Task: estimate the HSE06+BSE result for ordered Ga₀.₂₅Al₀.₇₅N in P3m1.
Answer: index of refraction n at a wavelength of 589 nm accounting for electron-hole attraction 2.255

Q: What does LDA give for SrGeSeO₆ in P312?
A: The average high-frequency dielectric constant is 3.526, the long-wavelength index of refraction (isotropic average) is 1.878 and the optical birefringence (extraordinary minus ordinary) is -0.165.